{"formula": "In-Ga-Zn oxide (amorphous, 2:2:1 metal atomic ratio)", "case": "O atom (bonded to 3 In and 1 Zn; 2.64 Å from the defect) at interstitial H (charge -1; as H on metal; nearest metals In at 1.8 Å, In at 2.0 Å, Ga at 2.8 Å, In at 3.1 Å and Zn at 3.2 Å)", "xc": "DFT (r2SCAN)", "remark": "not checked against measurements; a learned potential made the glass; usually not the lowest form at this charge; without the cell's charged background, about 0.2 eV higher per unit of positive charge; with the core hole its sign may differ", "initial-state O 1s binding energy relative to the average for oxygen in the defect-free film [eV]": -0.25, "initial-state chemical shift of the O 1s XPS binding energy from the same atom's defect-free value [eV]": 0.18}
{"formula": "gas-phase EI fragmentation W(N2) + e⁻ → [N2]⁺ + W + 2e⁻", "xc": "B2GP-PLYP-D3(BJ)//ωB97X-D3(BJ)", "remark": "not checked against measurements; includes a large, rough spin-orbit shift; a ground state's spin is unsure", "thermochemical onset at 0 K [eV]": 16.30}
{"formula": "gaseous GeH2(C2H4)", "case": "name: (ethylene)dihydridogermanium", "xc": "ωB97M-V//ωB97X-D3(BJ)", "Ge 4p component of the MO emptied upon vertical ionization [%]": 52, "Ge 4s component of the MO emptied upon vertical ionization [%]": 20, "C 2p component of the MO emptied upon vertical ionization [%]": 16, "H 1s component of the MO emptied upon vertical ionization [%]": 10, "√⟨r²⟩ of the orbital emptied upon vertical ionization [Å]": 1.8}
{"formula": "amorphous InGaZnO4 of low density (5.24 g/cm³)", "case": "O atom (neighbours Ga at 1.89 Å (which has 4 O), Zn at 1.94 Å (4 O), In at 2.17 Å (5 O), Zn at 2.21 Å (4 O)), defect-free, quenched sample 1, 1 eV broadening, energy scale calibrated to ZnO's measured peak", "xc": "r²SCAN with half a core hole", "remark": "such values missed their lab check; a learned potential made the glass", "O K-edge absorption onset at a cross section of 0.25 Mb [eV]": 532.47, "centre of gravity of the oxygen K-edge X-ray absorption spectrum over 528–548 eV [eV]": 538.48, "E_peak of the O K-edge absorption (single peak) [eV]": 536.8}
{"formula": "(-111)-oriented monoclinic ZrO2 after surface hydroxylation (4.5 × 10¹⁴ OH/cm² in bridging sites)", "case": "C atom (in C4H10O3P; bonded to 2 H and 2 C; one of 2 alike) of reacted BuPO3H2 (split into C4H10O3P (on Zr) and H (on O)), adsorbate coverage of 0.75 per nm²", "xc": "r²SCAN ΔSCF on r²SCAN+rVV10 geometries", "remark": "its lab check passed, but had no case like this; other products may be lower", "BE(C 1s) relative to E_vac of the surface prior to adsorption (single-line experimental calibration) [eV]": 289.93}
{"formula": "aqueous conversion of [La(OH)(H2O)7]²⁺ (dodecahedral, singlet) to [La(OH)(H2O)5]²⁺ (octahedral, singlet)", "case": "equation balanced using liquid H2O", "xc": "r²SCAN-D4/SMD//B3LYP-D4 with no outer waters", "remark": "not checked against measurements", "standard Gibbs free energy change at 25 °C [kJ mol⁻¹]": 15.8}
{"formula": "gaseous HfMeF3", "case": "name: trifluoro(methyl)hafnium", "xc": "binary-encounter-Bethe (BEB) theory on Hartree-Fock orbitals with an ωB97M-V threshold", "remark": "not checked against measurements; Hartree-Fock's electronic state may differ from DFT's", "maximum total EI cross section [Å²]": 8.84, "electron energy at the ionization cross section maximum [eV]": 100}
{"formula": "near-interfacial V_O in an amorphous Al2O3/InGa3Zn2O8 bilayer, both layers amorphous", "case": "at a depth of 3.0 Å in amorphous Al2O3 from interface 1, 3-fold coordinated by Al", "xc": "hybrid DFT (HSE06)", "remark": "one site in one model; one charge is only metastable; a nearby site is lower; a lower state of another sort isn't counted; a lower structure may be missing; this method missed its lab check", "(+2/+1) charge transition level above the a-InGa3Zn2O8 VBM [eV]": 3.08, "thermodynamic transition level (+2/+1), energy below the conduction band minimum of amorphous InGa3Zn2O8 [eV]": -0.22, "(+2/+1) charge transition level above the a-Al2O3 VBM [eV]": 2.77, "thermodynamic transition level (+2/+1), energy below the conduction band minimum of amorphous Al2O3 [eV]": 2.67, "(+2/0) charge transition level above the a-InGa3Zn2O8 VBM [eV]": 2.89, "thermodynamic transition level (+2/0), energy below the conduction band minimum of amorphous InGa3Zn2O8 [eV]": -0.03}
{"formula": "wurtzite AlN", "sg": "P63mc", "case": "Zr on Al's site, in its lowest form at each charge", "xc": "DD-r²SCAN", "remark": "not checked against measurements", "ε(+/0) − E_v [eV]": 5.12, "pressure coefficient of the energy separation from the VBM up to the (+1/0) level [meV/GPa]": 8, "pressure coefficient of E_C − ε(+1/0) [meV/GPa]": 36}
{"formula": "Pca2_1 Hf0.5Zr0.5O2 (100) slab in vacuum (2 cation layers)", "case": "c as the polar axis, Hf layers alternating with Zr layers, each surface carrying 2 adsorbed H2O per 26 Å²", "xc": "r²SCAN+rVV10", "remark": "not checked against measurements", "effective CN in cation plane 1, counted from the surface toward which the polarization points": 6.5, "effective CN in cation plane 2, counted from the surface toward which the polarization points": 6.4}
{"formula": "Pt_3 on bare Si(100)-p(2×2) featuring buckled surface dimers, no passivation", "case": "lowest-energy structure found, surface reactions included", "xc": "rev-vdW-DF2", "remark": "the same calculation in r2SCAN+rVV10 missed its lab check; it reacts with the surface, and a lower structure may well be missing; the program warned about an electronic state", "binding energy per atom relative to free atoms (positive = bound) [eV]": 6.33}
{"formula": "Ru(acac)(CO)* → Ru(CO)* + acac* on Ru(10-11)", "case": "acac: acetylacetonate", "xc": "RPBE//rev-vdW-DF2", "remark": "the barrier may be too low, as DFT didn't follow the whole path", "activation energy from the adsorbed reactant [eV]": 0.76}
{"formula": "amorphous InZnO_x (In/Zn = 1/2)", "case": "Zn atom (bonded to 4 O at 1.88 to 2.07 Å), non-defective cell, melt-quench realization 2", "xc": "r²SCAN with semicore states", "remark": "such values missed their lab check; a learned potential made the glass", "QCC C_Q for Zn-67 [MHz]": -32.9}
{"formula": "gaseous Pd(CO)4", "case": "name: tetracarbonylpalladium", "xc": "ωB97X-D3(BJ)", "Hirshfeld charge on Pd [e]": 0.41, "Hirshfeld partial charge on each coordinated CO [e]": -0.10}
{"formula": "TiSi2", "sg": "Fddd", "case": "freestanding [100]-oriented nanowire, 0.95 nm in diameter,, bulk lattice parameters ordered a < b < c, periodic unit Ti8Si16 with 24 atoms", "xc": "RPBE on rescaled r²SCAN geometries", "remark": "partly reconstructed from the ideal cut; functionals differ widely on its moments; its moments gain little, and may vanish with more k-points", "highest atom-resolved magnetic moment [Bohr magnetons]": 0.18, "lowest signed atom-resolved magnetic moment (positive along the largest moment) [Bohr magnetons]": -0.02, "sum of local magnetic moments per 24-atom cell [Bohr magnetons]": 0.42}
{"formula": "the gas-phase dissociative electron attachment e⁻ + WO2(OiPr)2 → WO2(OiPr) + OiPr⁻", "xc": "B2GP-PLYP-D3(BJ)//ωB97X-D3(BJ)", "remark": "not checked against measurements", "thermochemical onset at 0 K [eV]": 3.17}
{"formula": "GaAs", "case": "V_As center, net spin moment: 0 μB for charge +1, 1 μB for charge 0", "xc": "HISS", "remark": "one charge is never the lowest (negative U); such values missed their lab check", "reorganization energy in charge state +1, from the optimized geometry of charge state 0 [eV]": 0.44, "Huang–Rhys factor in charge state +1, starting from the geometry of charge state 0": 34, "energy of the effective phonon mode at charge +1, 1D configuration coordinate for the +1/0 transition [meV]": 13, "reorganization energy in charge state 0, from the optimized geometry of charge state +1 [eV]": 0.48, "Huang–Rhys factor in charge state 0, starting from the geometry of charge state +1": 35, "energy of the effective phonon mode at charge 0, 1D configuration coordinate for the +1/0 transition [meV]": 14}
{"formula": "interstitial H in amorphous Ga-Zn-O with an Ga/Zn atomic ratio of 1/1", "case": "162-atom model no. 2", "xc": "HSE06 (relaxed in HSE06) + transition-state theory with r²SCAN prefactors", "remark": "a learned potential made the glass; the activation energy is too high, to judge by measurements", "log10(D [cm²/s]) (q = +1, T = 100 °C)": -16.6, "log10(D [cm²/s]) (q = +1, T = 200 °C)": -13.3, "log10(D [cm²/s]) (q = +1, T = 300 °C)": -11.2, "log10(D [cm²/s]) (q = +1, T = 400 °C)": -9.7}
{"formula": "Ga2O3 in the amorphous phase", "case": "O atom (bonded to 3 Ga; 3.29 Å from the defect) (the lower in coupling of 2 such) at interstitial H (charge -1; as a hydroxyl; nearest metals Ga at 2.2 Å, Ga at 2.7 Å, Ga at 3.0 Å, Ga at 3.2 Å and Ga at 3.3 Å)", "xc": "DFT (r2SCAN)", "remark": "such values missed their lab check; a learned potential made the glass; metals trap two of the electrons, and in HSE06 such forms are almost never as stable as charge +1; includes a lasting rearrangement of the glass", "NQCC C_Q for ¹⁷O [MHz]": 5.97, "EFG asymmetry parameter η": 0.30}
{"formula": "hydroxylated m-HfO2(-111) with terminal and bridging OH coverages of 2.3 and 2.3 nm⁻²", "case": "C atom (bonded to 2 H, C and S) of intact adsorbed BuSH, adsorbate coverage of 0.76 per nm²", "xc": "r²SCAN ΔSCF on r²SCAN+rVV10 geometries", "remark": "its lab check passed, but had no case like this", "BE(C 1s) relative to E_vac of the surface prior to adsorption (single-line experimental calibration) [eV]": 290.51}
{"formula": "bare Cu(111) surface", "case": "reaction C2H5* + H2 → C2H6 + H* at a full inhibitor layer of iodoethane (bound by EtI → C2H5* + I*; 2.7 per nm²), 1.48 nm² surface unit cell", "xc": "r²SCAN+rVV10", "remark": "this method missed its lab check on layers' densities and losses", "reaction barrier from the adsorbed state [eV]": 0.54, "apparent activation energy relative to the separated reactants [eV]": 0.50, "largest step barrier relative to a minimum on the path [eV]": 0.84, "reaction energy from the separated reactants to the adsorbed products [eV]": -1.34, "ΔE, separated reactants → separated products [eV]": -0.98, "byproduct desorption energy, E_des [eV]": 0.36}
{"formula": "gas-phase reaction GaH2(NiPr2) → GaH3 + iPrN=CMe2", "xc": "transition-state theory on CCSD(T)//PBE0-D3(BJ)", "remark": "not checked against measurements", "log10 of the high-pressure-limit rate constant in s⁻¹ at 200 °C": -2.0, "log10 of the high-pressure-limit rate constant in s⁻¹ at 300 °C": 0.7, "log10 of the high-pressure-limit rate constant in s⁻¹ at 400 °C": 2.6}
{"formula": "CH2CNC* on Rh(111)", "xc": "r²SCAN+rVV10//rev-vdW-DF2", "remark": "the same calculation in rev-vdW-DF2 missed its lab check; the slab's lower magnetic state isn't used", "formation energy referenced to gas-phase CH4, NH3 and H2 [eV]": 4.56}
{"formula": "pair of Pt(111) electrodes separated by amorphous SiO2", "case": "O atom (bonded to 1 Si at 1.62 Å and 2 Pt at 2.13 to 2.14 Å; 1.5 Å outside the electrode's outer plane) in a stack", "xc": "PBEsol ΔSCF on r²SCAN geometries", "remark": "atoms' shifts narrowly missed their lab check; one small model of the interface; the stack has a lower, rebuilt form; the oxide's binding energies are probably too high", "E_B(O 1s) relative to E_F, calibrated to one measured peak [eV]": 530.47}